First-principles data

Within transition-state theory on rev-vdW-DF2//r²SCAN+rVV10, pivalic acid adsorbed on bare Cu(111) slab (0.88 nm² slab cell, gas phase at 10 Pa) (remark: this method missed its lab check on desorption) is found to have a log10 of the equilibrium fractional coverage of the molecular (non-dissociated) precursor state at 250 °C, ignoring its reactions of -7.6.
Within transition-state theory on optB88-vdW//r²SCAN+rVV10, aniline adsorbed on dehydrated a-SiO2 (1.4 free OH nm⁻², strained and exposed Si) (1.45 nm² slab cell, gas phase at 10 Pa) (remark: not checked against measurements; one patch of a glass that a learned potential made; the slab has a lower form) is found to have a log10 of the equilibrium fractional coverage of the molecular (non-dissociated) precursor state at 250 °C, ignoring its reactions of 0.0.